First-principles data

Al3Ti [I4/mmm], V_Ti–I complex, 3 Ti and 9 Al around I, one Al hop giving V_Al + Al_Ti, vacancy E_f included, I uptake from HI with H2 evolution, removed Ti relative to its elemental phase by PBEsol on rescaled r2SCAN geometries (remark: not checked against measurements) → solution energy (without zero-point energy) 3.95 eV, solution energy (with zero-point energy from r2SCAN) 3.96 eV
Ti5Si3 [P63/mcm], interstitial F, most stable site, F next to 6 Ti, F taken from F2 gas by RPBE on rescaled r2SCAN geometries (remark: not checked against measurements) → solution energy (without zero-point energy) -3.43 eV, solution energy (with zero-point energy from r2SCAN) -3.41 eV
Ta2N [P-31m], Bi on N's site, the lowest of the inequivalent sites by PBEsol on r2SCAN geometries (remark: not checked against measurements) → solution energy (against bulk Bi and N2) 12.20 eV
extra Sb atom in methyl-doped organosilicate glass (SiCOH) at one CH3 to three Si, charge state +1, EF at midgap, averaged over the lowest-energy site of each cell by HSE06 on r2SCAN geometries (remark: not checked against measurements; the glass is a bond-switching model) → solution energy (against a free Sb atom) 0.17 eV
CNb [Fm-3m], manganese substituting for carbon by RPBE on r2SCAN geometries (remark: not checked against measurements; the ideal crystal is unstable in this method) → solution energy (against bulk Mn and diamond) 4.34 eV
TaSi2 [P6222], Ga on Si's site by r2SCAN meta-GGA (remark: not checked against measurements) → solution energy (against bulk Ga and bulk Si) 0.30 eV
AlCV2 [P6_3/mmc], germanium substituting for vanadium by r2SCAN meta-GGA (remark: not checked against measurements) → solution energy (against bulk Ge and bulk V) 4.13 eV
amorphous Na2Si2O5, one N2 molecule, at one cell's lowest site, centred 2.92 Å from the nearest atom of the undisturbed glass, closest contact N to Na 2.46 Å by PBE0-D3(BJ) on r2SCAN+rVV10 geometries (remark: not checked against measurements; a learned potential made the glass; bonds of the glass change) → solution energy (from the free gas, negative if bound) -0.29 eV
Mo3Si [Pm-3n], Ru on Mo's site, rich limits set by the pure elements or spontaneous vacancies, ignoring other compounds by optB86b-vdW on r2SCAN geometries (remark: not checked against measurements) → solution energy (Mo-rich, Ru from bulk Ru) 0.55 eV, solution energy (Si-rich, Ru from bulk Ru) 0.15 eV
CNTi2 [I4_1/amd], indium substituting for nitrogen, alloy with an ordered atomic arrangement by optB86b-vdW on r2SCAN geometries (remark: not checked against measurements) → solution energy (against bulk In and N2) 9.72 eV
MoSi2 [I4/mmm], iridium substituting for silicon, Δμi ≤ 0 and vacancy E_f ≥ 0 as the only bounds on the rich limits, no limits from other compounds by r2SCAN meta-GGA (remark: not checked against measurements; may not be converged with the cell's size) → solution energy (Mo-rich, Ir from bulk Ir) 2.48 eV, solution energy (Si-rich, Ir from bulk Ir) 3.18 eV
single Ca impurity atom in a borosilicate glass of composition four B to 15 Si, charge state +2, EF at midgap, averaged over the lowest-energy site of each cell by r2SCAN meta-GGA (remark: not checked against measurements; the glass is a bond-switching model) → solution energy (against bulk Ca) -1.62 eV, solution energy (against a free Ca atom) -3.72 eV
added Mg atom in a-Nb2O5, charge state +2, EF at midgap, averaged over the lowest-energy site of each cell by PBEsol on r2SCAN geometries (remark: not checked against measurements; a learned potential made the glass; the glass settled further in some cells) → solution energy (against bulk Mg) -5.07 eV, solution energy (against a free Mg atom) -6.78 eV
NNb2 [P-31m], vanadium substituting for niobium by RPBE on r2SCAN geometries (remark: not checked against measurements) → solution energy (against bulk V and bulk Nb) 0.28 eV
extra cobalt atom in a bond-switched, ordinary-density glassy SiO2 model, charge 0 e, most stable site in each amorphous cell, cell-averaged by DD-PBE0 on r2SCAN geometries (remark: not checked against measurements; the glass is a bond-switching model; an electronic state is unsure) → solution energy (against a free Co atom) 0.48 eV
B2Zr [P6/mmm], oxygen at an interstitial site, O at its most stable position, relative to O2 gas by r2SCAN+rVV10 on rescaled r2SCAN geometries (remark: not checked against measurements) → solution energy (without zero-point energy) 1.21 eV, solution energy (with zero-point energy from r2SCAN) 1.29 eV
amorphous ZrSiO4, one N2 molecule, at one cell's lowest site, centred 2.61 Å from the nearest atom of the undisturbed glass, closest contact N to O 2.65 Å by r2SCAN on r2SCAN+rVV10 geometries (remark: not checked against measurements; a learned potential made the glass) → solution energy (from the free gas, negative if bound) 0.09 eV
Si52N56H16 supercell representing Si-rich amorphous SiN:H with 13 at% H, one NH3 molecule, most stable site in a single supercell, center 2.3 Å from the nearest unperturbed host atom, shortest guest–host distance d(H–H) = 1.85 Å by r2SCAN+rVV10 (remark: not checked against measurements; the glass is a bond-switching model; for the intact gas, which may also react with the glass) → solution energy (from the free gas, negative if bound) -0.59 eV, zero-point correction to the solution energy 0.17 eV
N3Nb4 [I4/mmm], tin substituting for niobium, most stable of the symmetry-inequivalent sites, chemical-potential limits from the pure elements or the onset of spontaneous vacancies, other compounds neglected by PBEsol on r2SCAN geometries (remark: not checked against measurements) → solution energy (Nb-rich, Sn from bulk Sn) 4.32 eV, solution energy (N-rich, Sn from bulk Sn) 2.28 eV
added Au atom in a-Al2O3, charge state +1, EF at midgap, averaged over the lowest-energy site of each cell by r2SCAN+rVV10 on r2SCAN geometries (remark: not checked against measurements; a learned potential made the glass) → solution energy (against bulk Au) 2.46 eV, solution energy (against a free Au atom) -1.36 eV
added Rh atom in a-Al3O3N, charge state +2, EF at midgap, averaged over the lowest-energy site of each cell by r2SCAN+rVV10 on r2SCAN geometries (remark: not checked against measurements; a learned potential made the glass) → solution energy (against bulk Rh) 3.62 eV, solution energy (against a free Rh atom) -2.17 eV
CMo2 [Pbcn], tantalum substituting for molybdenum, Δμi ≤ 0 and vacancy E_f ≥ 0 as the only bounds on the rich limits, no limits from other compounds by PBEsol on r2SCAN geometries (remark: not checked against measurements) → solution energy (Mo-rich, Ta from bulk Ta) -0.76 eV, solution energy (C-rich, Ta from bulk Ta) -1.07 eV
WC [P-6m2], Cl trapped at a vacancy of C, Cl next to 6 W and 8 C, including the vacancy's formation, Cl taken from Cl2 gas, removed C referred to the pure element by r2SCAN meta-GGA (remark: not checked against measurements) → solution energy (without zero-point energy) 3.27 eV, solution energy (with zero-point energy) 3.33 eV
RuSi [Pm-3m], vanadium substituting for ruthenium, Δμi ≤ 0 and vacancy E_f ≥ 0 as the only bounds on the rich limits, no limits from other compounds by PBEsol on r2SCAN geometries (remark: not checked against measurements; the lone guest isn't fully relaxed) → solution energy (Ru-rich, V from bulk V) 0.46 eV, solution energy (Si-rich, V from bulk V) -0.46 eV
interstitial W in a-SiOₓ with stoichiometry parameter x = 1.5, charge state +1, EF at midgap, averaged over the lowest-energy site of each cell by r2SCAN meta-GGA (remark: not checked against measurements; the glass is a bond-switching model) → solution energy (against bulk W) 5.30 eV, solution energy (against a free W atom) -2.62 eV
Ta [P42/mnm], interstitial C, most stable site, C next to 7 Ta, C taken from diamond by r2SCAN meta-GGA (remark: this method missed its lab check on heats of solution) → solution energy (without zero-point energy) -0.87 eV
a-SnO2, one triplet O2 molecule, most stable site in a single supercell, center 1.83 Å from the nearest unperturbed host atom, shortest guest–host distance d(O–O) = 2.38 Å by r2SCAN on r2SCAN+rVV10 geometries (remark: not checked against measurements; a learned potential made the glass; the search can miss sites where the gas takes an electron or reacts) → solution energy (from the free gas, negative if bound) 2.00 eV
TiTaN2 [I41/amd], Mn on Ta's site, an ordered alloy by optB86b-vdW on r2SCAN geometries (remark: not checked against measurements) → solution energy (against bulk Mn and bulk Ta) 1.62 eV
interstitial Zr atom in amorphous hydrogenated silicon nitride, a-SiN:H, containing 20 at.% H, charge 0 e, most stable site in each amorphous cell, cell-averaged by r2SCAN meta-GGA (remark: not checked against measurements; the glass is a bond-switching model; the guest binds to a flaw of the glass in some cells) → solution energy (against bulk Zr) -0.93 eV, solution energy (against a free Zr atom) -6.60 eV
added Ni atom in a-Hf2Si2O5N2, charge state +2, EF at midgap, averaged over the lowest-energy site of each cell by DD-PBE0 on r2SCAN geometries (remark: not checked against measurements; a learned potential made the glass) → solution energy (against a free Ni atom) -3.00 eV
an extra Ag atom in amorphous LaAlO3, charge +1, Fermi level at mid-gap, mean over cells' lowest sites by PBEsol on r2SCAN geometries (remark: not checked against measurements; a learned potential made the glass) → solution energy (against bulk Ag) 1.30 eV, solution energy (against a free Ag atom) -1.79 eV
an extra Ga atom in amorphous TiO2, charge +3, Fermi level at mid-gap, mean over cells' lowest sites by PBEsol on r2SCAN geometries (remark: not checked against measurements; a learned potential made the glass) → solution energy (against bulk Ga) -3.35 eV, solution energy (against a free Ga atom) -6.42 eV